Computed values

## SnHf$_2$O$_6$ (P-3m1)
HSE06@PBE results
calculated E$_g$^dir: 4.827 eV

## AlInScN$_3$ (C2/m)
DFT-LDA results
calculated E$_g$^dir: 2.000 eV

## HfZrNi2Sn2 (R3m), +1% uniaxial strain along [0001]
DFT-LDA results
calculated E$_g$^dir: 0.899 eV

## LiInPI (R3m), at 2 GPa
GLLB-SC results
calculated E$_g$^dir: 1.666 eV

## CdPbSe$_2$ (P3m1)
DFT (PBEsol) results
calculated E$_g$^dir: 1.500 eV

## In$_2$SeS (P6$_3$mc)
PBE+D3(BJ) results
calculated E$_g$^dir: 0.572 eV

## Al$_8$P$_7$As (Cm), +2% biaxial strain in (010), no Poisson relaxation
DFT (PBEsol) results
calculated E$_g$^dir: 0.451 eV

## YSc4GaN6 (Cm)
DFT (PBEsol) results
calculated E$_g$^dir: 0.343 eV